Task: estimate the optB88-vdW result for a two-dimensional structure of Br2 Co1 (ε_xx = +2.4%, other strain components zero, x ∥ shortest lattice vector).
Answer: ionization potential 6.0 eV

Task: estimate the HSE06@PBE result for a two-dimensional structure of Ga1 S1.
Answer: ionization potential 6.8 eV

Q: What does HSE06 hybrid DFT give for a two-dimensional structure of Mo1 O8 V2 (+1% uniaxial strain along the shortest lattice vector) (remark: doubtful)?
A: The ionization potential is 9.4 eV.

Q: What does PBE+D3(BJ) give for a two-dimensional structure of Ga1 In1 S1 Se1?
A: The ionization potential is 5.8 eV.

Q: What does r2SCAN meta-GGA give for a sheet of NbWReS6 (+3.6% biaxial strain in its plane)?
A: The ionization potential is 5.7 eV.

Task: estimate the r2SCAN meta-GGA result for a two-dimensional structure of O1 Se2 Y2 (with the lattice vectors of Bi2OSe2).
Answer: ionization potential 4.9 eV

Q: What does PBE0@PBE give for a two-dimensional structure of ordered WSe1.5Te0.5 (remark: doubtful)?
A: The ionization potential is 5.7 eV.

Task: estimate the HSE06@PBE result for a sheet of Ga2TeSe (+1% uniaxial strain along a shortest lattice vector) (remark: doubtful).
Answer: ionization potential 6.0 eV

Task: estimate the PW91 result for a two-dimensional structure of Ge1 Sc2 Te4.
Answer: ionization potential 5.3 eV

Task: estimate the DFT (PBE) result for a sheet of In2TeSe (+1% biaxial strain in its plane) (remark: doubtful).
Answer: ionization potential 5.5 eV

Q: What does r2SCAN meta-GGA give for a sheet of InGaSe2 (+0.75% biaxial strain in its plane) (remark: doubtful)?
A: The ionization potential is 6.2 eV.

Q: What does DFT (PBE) give for a sheet of Sb4Se5S (+1.6% uniaxial strain in its plane, at right angles to a shortest lattice vector)?
A: The ionization potential is 5.7 eV.

Task: estimate the DFT (PBE) result for a two-dimensional structure of Cd1 F2 (ε_xx = +3.2%, other strain components zero, x ∥ shortest lattice vector).
Answer: ionization potential 8.7 eV

Q: What does HSEsol give for a sheet of InGaS2 (-1% biaxial strain in its plane) (remark: doubtful)?
A: The ionization potential is 6.9 eV.

Task: estimate the DFT (PBE) result for a two-dimensional structure of S4 Sn1 Ti1 (with the lattice vectors of ZrSnS4).
Answer: ionization potential 6.6 eV

Q: What does DFT (PBE) give for a two-dimensional structure of ordered Bi2Te0.5Se2.5 (remark: doubtful)?
A: The ionization potential is 5.8 eV.